First-principles data

Formula; Case; Method; Remark; Result
aqueous-phase hydrolysis of the Ta-O linkage by H3O⁺ in the TaO(OH)2-OTaO(OH)2 cluster representing Ta2O5; 3 further explicit waters, etchant at 1 mol/L, hydrolysis; B3LYP-D4/C-PCM; "this method missed its lab check; the metal has fewer neighbors than in many solids, so may react far more easily than its film; the metal may hold too few waters; ωB97M-V's barriers on metals are below measured ones; forms with a further bridge, which can be much lower, were left out"; ΔG(lower → upper point) at T = 25 °C using the barrier-determining pair from ωB97M-V 60.0 kJ/mol
diamond(111), with one H on each top C atom, after replacing 9.1 H per nm² by F; removal of one surface atom as CF4(g), 0.88 nm² cell; HSE06//r2SCAN+rVV10; "not checked against measurements; an upper bound"; E_removal (easiest site found, any ligands from the surface) 8.56 eV